- trigonal Rh₂PdCsTe₆ (P3̄1m, No. 162): r2SCAN magnetic moment 0.00 μB/atom
- monoclinic ZrPbO₄ (P2₁, No. 4), neutral O vacancy (V_O): r2SCAN change of the net moment by a vacancy 0.00 μB
- cubic AgCu₃Sc₄ (Im3̄m, No. 229): r2SCAN density 5.59 g/cm³, energy above competing phases 22 meV/atom, cohesive energy 4.08 eV/atom, states at Fermi level 0.65 per eV per atom
- monoclinic Ga₃Te₂S (C2/m, No. 12): the study of doping limits (r2SCAN+rVV10, against HSE06's band edges) p-type doping limit above the valence-band top -0.40 eV
- cubic Pt₆Mn₂B (Fm3̄m, No. 225): r2SCAN formation energy -0.53 eV/atom
- monoclinic W₂GaCuO₈ (C2/c, No. 15): a search for surface states (r2SCAN) calculated part of the gap that surface states fill 0.00 eV, calculated reach of filled surface states into the gap 0.00 eV, calculated reach of empty surface states into the gap 0.00 eV
- La17GdO24Cl6 (P1): r2SCAN formation energy -3.57 eV/atom
- tetragonal Ni₄Mg₆Li₂₉ (I4/mmm, No. 139): r2SCAN calculated band gap 0.00 eV
- tetragonal ZnHg₂Nb₆ (I4/mmm, No. 139): PBEsol formation energy 0.03 eV/atom
- orthorhombic Al₂C₃N₆ (Imm2, No. 44): r2SCAN calculated band gap 3.17 eV
- tetragonal In₂Zr₄N (I4₁/amd, No. 141), neutral N vacancy (V_N): r2SCAN change of the net moment by a vacancy 0.00 μB
- triclinic Mn₄(OH)₉F₇·H₂O (P1, No. 1): r2SCAN+rVV10 density 2.90 g/cm³, energy above competing phases 69 meV/atom, cohesive energy 4.01 eV/atom
- LiCdZn7GaSe2S8 (P21), (001) surface: r2SCAN semilocal ionisation energy 5.96 eV, semilocal electron affinity 4.17 eV
- monoclinic As₂Se₃ (P2₁/c, No. 14): r2SCAN+D4 density 4.44 g/cm³, energy above competing phases 27 meV/atom [experimental value: density = 4.85 g/cm³ (monoclinic, single crystal, 293 K)]
- tetragonal TaZr₄C₅ (I4/m, No. 87), (001)-oriented surface: r2SCAN (remark: on (001), N next to Zr, H to C and Zr) barrier to splitting gaseous NH3 in r2SCAN 0.08 eV, barrier to splitting adsorbed NH3 in r2SCAN 0.91 eV, transition-state energy for splitting NH3 in r2SCAN 0.08 eV
- orthorhombic Ru₂Ni₈PrLa (Pmmm, No. 47), (210)-oriented surface: r2SCAN surface energy 1.95 J/m2